DFT results

Formula & Symmetry & Method & Result \\
\hline
YZr$_2$Ga$_4$ & I4/mmm & DFT-r2SCAN & electric field gradient V$_{zz}$ at Ga -7.08 ×10²¹ V/m²; EFG asymmetry parameter η at the Ga site 0.47; size of the Ga NMR quadrupolar coupling C$_Q$ 29.3 MHz; highest nuclear quadrupole resonance frequency of gallium 15.2 MHz \\
NaAcOBr$_2$ & P4/nmm & r2SCAN+rVV10 & electric field gradient V$_{zz}$ at O 0.41 ×10²¹ V/m²; EFG asymmetry parameter η at the O site 0.00; size of the O NMR quadrupolar coupling C$_Q$ 0.255 MHz; highest nuclear quadrupole resonance frequency of oxygen 0.076 MHz \\
HfZr$_2$Pd$_4$Sb$_4$ & I-42m & DFT-r2SCAN & electric field gradient V$_{zz}$ at Hf -3.35 ×10²¹ V/m²; EFG asymmetry parameter η at the Hf site 0.00; size of the Hf NMR quadrupolar coupling C$_Q$ 273 MHz; highest nuclear quadrupole resonance frequency of hafnium 58.5 MHz; electric field gradient V$_{zz}$ at Zr -0.88 ×10²¹ V/m²; EFG asymmetry parameter η at the Zr site 0.00 \\
NpFeRh$_2$ & P4/mmm & DFT-r2SCAN & electric field gradient V$_{zz}$ at Fe 2.08 ×10²¹ V/m²; EFG asymmetry parameter η at the Fe site 0.00; electric field gradient V$_{zz}$ at Rh -10.5 ×10²¹ V/m²; EFG asymmetry parameter η at the Rh site 0.31 \\
Ce2AtBr5 & Pm & r2SCAN+U & electric field gradient V$_{zz}$ at At -37.8 ×10²¹ V/m²; EFG asymmetry parameter η at the At site 0.55 \\
Cs$_2$NaAl$_3$F$_{12}$ & R-3m & DFT-r2SCAN & electric field gradient V$_{zz}$ at Cs -1.22 ×10²¹ V/m²; EFG asymmetry parameter η at the Cs site 0.00; size of the Cs NMR quadrupolar coupling C$_Q$ 0.101 MHz; highest nuclear quadrupole resonance frequency of cesium 0.022 MHz; electric field gradient V$_{zz}$ at Na 0.087 ×10²¹ V/m²; EFG asymmetry parameter η at the Na site 0.00 \\
RbBaPS$_4$ & Pnma & r2SCAN+rVV10 & electric field gradient V$_{zz}$ at Rb -3.35 ×10²¹ V/m²; EFG asymmetry parameter η at the Rb site 0.67; size of the Rb NMR quadrupolar coupling C$_Q$ 10.8 MHz; highest nuclear quadrupole resonance frequency of rubidium 5.79 MHz; electric field gradient V$_{zz}$ at Ba -6.23 ×10²¹ V/m²; EFG asymmetry parameter η at the Ba site 0.44 \\
andradite (Ca$_3$Fe$_2$Si$_3$O$_{12}$) & - & r2SCAN+U & electric field gradient V$_{zz}$ at Ca -3.37 ×10²¹ V/m²; EFG asymmetry parameter η at the Ca site 0.30; size of the Ca NMR quadrupolar coupling C$_Q$ 3.33 MHz; highest nuclear quadrupole resonance frequency of calcium 0.707 MHz; electric field gradient V$_{zz}$ at Fe 2.97 ×10²¹ V/m²; EFG asymmetry parameter η at the Fe site 0.00 \\
ThRh$_2$Ge$_2$ & I4/mmm & DFT-r2SCAN & electric field gradient V$_{zz}$ at Th -11.4 ×10²¹ V/m²; EFG asymmetry parameter η at the Th site 0.00; size of the Th NMR quadrupolar coupling C$_Q$ 854 MHz; highest nuclear quadrupole resonance frequency of thorium 256 MHz; electric field gradient V$_{zz}$ at Rh -2.94 ×10²¹ V/m²; EFG asymmetry parameter η at the Rh site 0.00 \\
BaLaAgS$_3$ & Pnma & r2SCAN+rVV10 & electric field gradient V$_{zz}$ at La -3.39 ×10²¹ V/m²; EFG asymmetry parameter η at the La site 0.94; size of the La NMR quadrupolar coupling C$_Q$ 16.9 MHz; highest nuclear quadrupole resonance frequency of lanthanum 3.28 MHz \\
NaLi2UCl6 & R3 & r2SCAN+U & electric field gradient V$_{zz}$ at Na 0.199 ×10²¹ V/m²; EFG asymmetry parameter η at the Na site 0.00; size of the Na NMR quadrupolar coupling C$_Q$ 0.501 MHz; highest nuclear quadrupole resonance frequency of sodium 0.251 MHz \\
AgNb$_2$PS$_{10}$ & C2/c & r2SCAN+rVV10 & electric field gradient V$_{zz}$ at Ag 10.7 ×10²¹ V/m²; EFG asymmetry parameter η at the Ag site 0.46; electric field gradient V$_{zz}$ at P 1.44 ×10²¹ V/m²; EFG asymmetry parameter η at the P site 0.72 \\
C$_4$H$_{12}$CoO$_9$ & Cc & r2SCAN+U+rVV10 & electric field gradient V$_{zz}$ at Co -9.61 ×10²¹ V/m²; EFG asymmetry parameter η at the Co site 0.82; size of the Co NMR quadrupolar coupling C$_Q$ 97.6 MHz; highest nuclear quadrupole resonance frequency of cobalt 19.4 MHz \\
Ti$_3$Pd$_4$Sn & Pmma & DFT-r2SCAN & electric field gradient V$_{zz}$ at Sn 8.47 ×10²¹ V/m²; EFG asymmetry parameter η at the Sn site 0.70 \\
Ca$_4$BiS$_2$ & Cmcm & r2SCAN+rVV10 & electric field gradient V$_{zz}$ at Bi -35.8 ×10²¹ V/m²; EFG asymmetry parameter η at the Bi site 0.34; size of the Bi NMR quadrupolar coupling C$_Q$ 366 MHz; highest nuclear quadrupole resonance frequency of bismuth 60.4 MHz; electric field gradient V$_{zz}$ at S 1.73 ×10²¹ V/m²; EFG asymmetry parameter η at the S site 0.27 \\
Ra2ZnGe2O7 & P-421m & DFT-r2SCAN & electric field gradient V$_{zz}$ at Ra 18.2 ×10²¹ V/m²; EFG asymmetry parameter η at the Ra site 0.63; electric field gradient V$_{zz}$ at Zn 5.23 ×10²¹ V/m²; EFG asymmetry parameter η at the Zn site 0.00; size of the Zn NMR quadrupolar coupling C$_Q$ 15.4 MHz; highest nuclear quadrupole resonance frequency of zinc 4.63 MHz \\